First-principles data

1. ferroelectric orthorhombic hafnia, Va_O defect, on the O site with 4 Hf neighbours at a mean 2.18 Å, net spin 0 μB at charge +2 and 1 μB at charge +1, in a metastable form at charge +1: DFT-HSE06 (remark: such energies were too low in their lab check) Eem^vert (e⁻ capture, initial q = +2) 0.85 eV, vertical photoionisation energy for electron release from charge state +1 3.73 eV, vertical emission energy for radiative hole capture at charge state +1 2.36 eV, vertical valence-band-to-defect transition energy, initial charge +2 5.24 eV
2. surface dissociation step AlBrCl3* + * → AlBrCl2* + Cl* on Al/Sc-terminated Al3Sc(111): RPBE//rev-vdW-DF2 (remark: this method puts whole depositions too far uphill) ΔE_rxn (species adsorbed separately) -0.54 eV
3. amorphous In-Ga-Zn oxide (In:Ga:Zn = 2:3:1), O atom (bonded to 2 In and 1 Zn; 3.98 Å from the defect) at interstitial H (charge -1; as a hydroxyl; nearest metals Zn at 2.5 Å, Ga at 2.6 Å, In at 2.8 Å, In at 2.9 Å and In at 3.0 Å): DFT-r2SCAN (remark: such values missed their lab check; a learned potential made the glass; metals trap two of the electrons, and in HSE06 such forms are almost never as stable as charge +1; includes a lasting rearrangement of the glass) C_Q (e²qQ/h) of ¹⁷O 4.44 MHz, quadrupolar asymmetry 0.38
4. monoclinic zirconium dioxide, Va_Zr–Va_O complex, charge -1, spin 1/2, on the O site with 3 Zr at a mean 2.09 Å, about C1 symmetry, nucleus: Zr with 7 O at 2.04 to 2.28 Å, 4.55 Å from the atom with the most spin: r2SCAN on HSE06 geometries (remark: this charge is never the stable one; the isotropic part is numerically unsure by about 3 MHz; the isotropic part lacks core polarization; in a test radical the isotropic part was over 25% off the all-electron value) a_iso(⁹¹Zr) -1.82 MHz
5. V_N near the SiO2/GaN(1-100) interface, 1.8 Å into the GaN from interface 2, at a site bonded to 4 Ga, Fermi level at the VBM of GaN, against N2 molecules: HISS (remark: one site in one model; the defect moves or rebonds away from this site; not checked against measurements) formation energy for a defect charge of +1 -0.81 eV
6. aqueous [In(C7H3NO4)(H2O)4]⁺, pentagonal bipyramidal, singlet, ligand bound by 2 carboxyl O and 1 ring N; ligand, in any protonation state: dipicolinate: ωB97M-V/SMD//B3LYP-D4 with no outer waters HOMO level -10.213 eV, LUMO energy level (E_LUMO, potentially a diffuse state) -0.062 eV, solvation energy from a continuum solvent model -450.7 kJ mol⁻¹, electric dipole moment μ (centre-of-mass origin) 14.71 D
7. La/Ta co-substituted Pca2₁ ZrO2 (La on 6.25% of cation sites, Ta on 6.25% of cation sites), stress-free, one quasi-random Zr28La2Ta2O64 cell, uniform polarization reversal with oxygen crossing the cation planes, through Pbcm: r2SCAN+rVV10 (remark: not checked against measurements) ferroelectric switching barrier 118.8 meV per formula unit, energy of the polarization-reversed state with respect to the starting state, for a fixed dopant arrangement 0.1 meV per formula unit, Psp (half the switching charge along c) 67.2 μC/cm²
8. gaseous Sr(OH)⁻, singlet, anion of: hydroxostrontium: ωB97X-D3(BJ) zero-point vibrational energy 0.309 eV
9. amorphous In2O3, O atom (bonded to 4 In; 3.17 Å from the defect) (the higher in shift of 2 such) at an O vacancy (charge +2; the missing O was bonded to 3 In; nearest metals In at 2.2 Å, In at 2.4 Å, In at 2.6 Å, In at 3.2 Å and In at 3.6 Å): DFT-r2SCAN (remark: not checked against measurements; a learned potential made the glass; without the cell's charged background, about 0.2 eV higher per unit of positive charge; with the core hole its sign may differ) initial-state chemical shift of the O 1s binding energy from its mean in the defect-free film 0.72 eV, defect-induced initial-state shift in the O 1s binding energy of the same atom 0.20 eV
10. gas-phase dissociative electron attachment e⁻ + ReMe4 → ReMe3 + CH3⁻: B2GP-PLYP-D3(BJ)//ωB97X-D3(BJ) (remark: not checked against measurements) thermochemical threshold at 0 K 2.76 eV
11. non-crystalline Si3N4 with 4.3 surface NH2 and 4.3 surface NH per square nanometer, reaction Mo(CO)6 → Mo(CO)5* + CO at a full inhibitor layer of pivalic acid (bound by tBuCOOH + NH2* → C5H9O2* + NH3; 3.4 per nm²), less one molecule per cell,, 1.16 nm² cell, gas at 10 Pa: transition-state theory on ωB97M-V//r2SCAN+rVV10 (remark: not checked against measurements; its edge-sharing tetrahedra may be unusually reactive; one patch of a glass that a learned potential made; the slab has a lower form; with estimated vibrations) common logarithm of the net per-site reaction rate in s⁻¹ at 150 °C, competition from other reactions ignored -11.8, common logarithm of the net per-site reaction rate in s⁻¹ at 250 °C, competition from other reactions ignored -9.6, common logarithm of the net per-site reaction rate in s⁻¹ at 350 °C, competition from other reactions ignored -8.1
12. a-Si:H with 10 at.% H (H12Si108 model), reaction Si-Si + H2 → Si-H + H-Si of one molecule with one Si-Si bond, at one 2.34 Å bond picked for a low transition state, with the attacked Si bonded to 4 Si, and the leaving Si to 4 Si at angles of 93°, 104° and 139° to the bond, in the product: r2SCAN+rVV10 (remark: a learned potential made the glass) Bader charge on the attacked Si atom 0.55 e, leaving Si Bader charge 0.61 e, Bader charge on the attacking H atom of the molecule -0.65 e, transferred-H Bader charge -0.64 e
13. bare W(110) slab, reaction [C4H10O3P]H* + Hf(NMe2)4 → [C4H10O3P]Hf(NMe2)3* + HNMe2 (Hf(NMe2)4 = tetrakis(dimethylamido)hafnium) at a full inhibitor layer of butylphosphonic acid (bound by BuPO3H2 → PC4H10O3* + ½ H2; 5.4 per nm²), 1.48 nm² cell: r2SCAN+rVV10 (remark: not checked against measurements; from a constrained structure, not a true saddle) apparent barrier (transition state vs. separated reactants) 4.28 eV, transition-state energy relative to the adsorbed state 4.97 eV
14. diamond-cubic Ge (Fd-3m), interstitial B, with the pure elements as reservoirs: DFT-HSE06 (remark: an unsure finite-size correction; a lower state may be missing; not checked against measurements) defect formation energy at the valence band maximum (q = -1) 4.79 eV
15. a-In–Ga–Zn–O with cation ratio In:Ga:Zn = 1:1:2, 18 Ga atoms, defect-free, quenched sample 1: LAK on r2SCAN geometries (remark: such values missed their lab check; a learned potential made the glass) average magnitude of the ⁷¹Ga quadrupole coupling constant C_Q over all Ga atoms 16.6 MHz, mean absolute value of C_Q (eQV_zz/h) for ⁷¹Ga in the 15 GaO4 units 16.3 MHz, mean absolute value of C_Q (eQV_zz/h) for ⁷¹Ga in the 3 GaO5 units 17.8 MHz
16. amorphous InGaZnO4 cooled from the melt at 3 K/ps, O atom (bonded to 1 In, 2 Ga and 1 Zn; 3.80 Å from the defect) at an O vacancy (charge 0; the missing O was bonded to 3 In; nearest metals In at 1.7 Å, In at 2.1 Å, In at 2.4 Å, Ga at 2.9 Å and Ga at 3.5 Å): HSE06 on r2SCAN geometries (remark: such values missed their lab check; a learned potential made the glass) C_Q (e²qQ/h) of ¹⁷O -2.43 MHz
17. an adlayer of atomic O on Si-terminated C49-TiSi2(021) (axes a < c < b), 1.36 nm² cell: rev-vdW-DF2 (remark: not checked against measurements; the surface itself rearranges; lies above a mixture of thinner and denser layers in rev-vdW-DF2) average formation energy per adsorbed species at 9.6 per square nanometre, relative to O2 in the gas phase -3.63 eV, average formation energy per adsorbed species at 11.1 per square nanometre, relative to O2 in the gas phase -3.62 eV
18. breaking of the In-As bond in a cluster model of InAs, In(OH)2(H2O)-AsH2, on reaction with HF2⁻ in the aqueous phase, 3 further explicit waters, etchant at 1 mol/L, a path on which the metal first binds the new group: ωB97M-V/SMD//B3LYP-D4 (remark: this method missed its lab check; the metal has fewer neighbors than in many solids, so may react far more easily than its film; the metal may hold too few waters; ωB97M-V's barriers on metals are below measured ones) gas-phase electronic term ΔE‡_gas of the Gibbs energy of activation at 25 °C 148.3 kJ mol⁻¹, solvation part of ΔG_act (continuum model, T = 25 °C) -41.4 kJ mol⁻¹, zero-point vibrational energy (ZPVE) contribution to the Gibbs energy of activation at 25 °C -13.3 kJ mol⁻¹, thermal contribution to the activation enthalpy (excluding zero-point energy) at 25 °C -2.5 kJ mol⁻¹, entropic component of the activation free energy (−TΔS, 25 °C) 6.9 kJ mol⁻¹
19. CuI* dissociation to Cu* and I* on the Al-terminated θ-CuAl2(001) surface: r2SCAN+rVV10//rev-vdW-DF2 (remark: this method puts whole depositions too far uphill; the surface itself rearranges) ΔE_rxn (species adsorbed separately) 0.01 eV
20. aqueous conversion of [FeCl3(H2O)3] (distorted octahedral, sextet) to [FeCl3(H2O)] (tetrahedral, sextet), balanced by liquid water: r2SCAN-D4/SMD//B3LYP-D4 with no outer waters (remark: not checked against measurements) ΔG° at 25 °C 6.2 kJ mol⁻¹
21. loss of H⁺ from [Mn(NO3)(H2O)5]⁺ to give [Mn(NO3)(OH)(H2O)4] in water, ligand, in any protonation state: nitrate: PBE0-D3(BJ)/SMD//B3LYP-D4 with no outer waters and a literature proton hydration energy (remark: the same calculation in ωB97M-V/SMD missed its lab check; the method's mean absolute error on like measurements is 4.1 log units) pKa (25 °C) 12.1
22. organosilicate glass (SiCOH) with CH3/Si = 1 (Si22C22O33H66 model), reaction Si-O + HF → Si-F + H-O of one molecule with one Si-O bond, at one 1.63 Å bond picked for a low transition state, with the attacked Si bonded to 3 O and 1 C, and the leaving O to 2 Si at an angle of 132° to the bond: transition-state theory on r2SCAN+rVV10 (remark: not checked against measurements; the glass is a bond-switching model; may be several orders of magnitude too high; the highest of 2 saddles; a higher saddle may lie on the way; no tunnelling or back reaction) base-10 logarithm of the unimolecular rate constant in s⁻¹ for reaction of the pre-reactive complex at 25 °C -6.1, common logarithm of the rate per bond in s⁻¹ at sorption equilibrium with 1 bar of gas at 25 °C -6.1
23. an isolated pair of neutral K and Ba atoms, lowest electronic state found, the interaction energy over the bare nuclei's repulsion: scalar-relativistic r2SCAN (remark: not checked against measurements) screening function at an interatomic distance of 2 Å 0.00101, screening function at an interatomic distance of 2.2 Å 0.000618, screening function at an interatomic distance of 2.4 Å 0.000383, screening function at an interatomic distance of 2.6 Å 0.000244, screening function at an interatomic distance of 2.8 Å 0.000155, screening function at an interatomic distance of 3 Å 9.27e-05
24. amorphous Ga-Zn oxide (Ga:Zn = 1:2), Zn atom (neighbours O at 1.90, 1.93, 2.05 and 2.24 Å; nearest metal Ga at 3.17 Å; 2.8 Å from the defect) at interstitial H (charge 0; as H on metal; nearest metals Zn at 1.9 Å, Zn at 1.9 Å, Zn at 2.8 Å, Ga at 2.9 Å and Ga at 3.4 Å): LAK on r2SCAN geometries (remark: a learned potential made the glass; the structure isn't a minimum in HSE06; the isotropic part lacks core polarization; this form is never the stable one in HSE06) contact hyperfine coupling to the Zn-67 nucleus -5.1 MHz, zinc-67 principal hyperfine parameter A of smallest magnitude -4.9 MHz, zinc-67 principal hyperfine parameter A of intermediate magnitude -5.0 MHz, largest-magnitude principal value of the ⁶⁷Zn hyperfine tensor -5.2 MHz
25. 4H-silicon carbide (P63mc, #186), Va_Si–Ti_Si complex, 4H polytype, charge -2, spin 1, on the hexagonal site of Si and the quasi-cubic site of Si, about Cs symmetry, nucleus: Si with 4 C at 1.83 to 1.91 Å, 1.83 Å from the atom with the most spin, mean of 2 alike, the 2nd highest in isotropic coupling's size of 3 such: DFT-HSE06 (remark: the isotropic part lacks core polarization) smallest-magnitude principal value of the ²⁹Si hyperfine tensor 12.0 MHz, ²⁹Si hyperfine parameter A2 (principal values ordered by magnitude) 12.9 MHz, ²⁹Si principal hyperfine coupling constant of largest magnitude 13.6 MHz
26. a-In–Ga–Zn–O with cation ratio In:Ga:Zn = 1:3:2, Ga atom (neighbours O at 1.79, 1.82 and 1.86 Å; nearest metal Ga at 2.72 Å; 1.69 Å from the defect) at an O vacancy holding one H (charge 0; as H on metal; the missing O was bonded to 3 Ga; nearest metals Ga at 1.7 Å, Ga at 2.0 Å, Ga at 2.1 Å, Ga at 3.4 Å and Ga at 3.6 Å): DFT-r2SCAN (remark: not checked against measurements; a learned potential made the glass; this method's Ga and In couplings were 30 to 70% too small in two measured radicals; the isotropic part lacks core polarization; this form is never the stable one in HSE06) isotropic hyperfine parameter for ⁶⁹Ga 772 MHz, principal value of A(⁶⁹Ga) with the smallest magnitude 722 MHz, ⁶⁹Ga hyperfine principal value (intermediate in magnitude) 725 MHz, principal value of A(⁶⁹Ga) with the largest magnitude 869 MHz
27. a-In–Ga–Zn–O with cation ratio In:Ga:Zn = 1:3:6, O atom (bonded to 4 Zn; 2.98 Å from the defect) at an O vacancy (charge 0; the missing O was bonded to 1 In, 2 Ga and 1 Zn; nearest metals Ga at 1.7 Å, Ga at 1.7 Å, Zn at 1.8 Å, In at 2.7 Å and Ga at 3.2 Å): DFT-r2SCAN (remark: not checked against measurements; a learned potential made the glass; with the core hole its sign may differ) initial-state chemical shift of the O 1s binding energy from its mean in the defect-free film 0.52 eV, defect-induced initial-state shift in the O 1s binding energy of the same atom 0.08 eV
28. rock salt ZnO with Mg on 66.7% of the cation sites, stress-free, one quasi-random Mg32Zn16O48 cell: HSE06 on r2SCAN+rVV10 geometries (remark: this method missed its lab check) theoretical E_gap (counting any defect levels) 4.57 eV
29. single Bi adatom on free-standing monolayer h-BN containing a B monovacancy with its 3 edge atoms substituted by O, where it lands: r2SCAN+rVV10 (remark: this method missed its lab check) out-of-plane distance from the center plane of the sheet 3.29 Å
30. PtSbS (P213), r2SCAN structure: r2SCAN+SOC product of bulk resistivity and electron mean free path, ρ₀λ, for constant mean free path 28.1 ×10⁻¹⁶ Ω m²
31. one Pd atom on free-standing monolayer 1H-TaS2 with two S vacancies, one in each face and as close as they can be, where it lands: rev-vdW-DF2 (remark: the same calculation in r2SCAN+rVV10 missed its lab check) out-of-plane distance from the center plane of the sheet 1.28 Å
32. amorphous Ta2O5 with 4.7 OH per nm², reaction O-H* + MoCl5 → O-MoCl4* + HCl at a full inhibitor layer of bis(dimethylamino)dimethylsilane (bound by SiMe2(NMe2)2 + H* → SiC4H12N* + C2H7N; 3.1 per nm²), less one molecule per cell,, 1.27 nm² cell: r2SCAN+rVV10 (remark: not checked against measurements; an unconfirmed saddle; one patch of a glass that a learned potential made; other bonds change too; the adsorbed precursor is ionized, so this holds only at about one per cell; the slab has a lower form) transition-state energy relative to the adsorbed state 0.30 eV